{"compound": "L1₂-ordered Pt3Ag(211) surface", "method": "r²SCAN+rVV10", "surface energy [J m-2]": 2.07}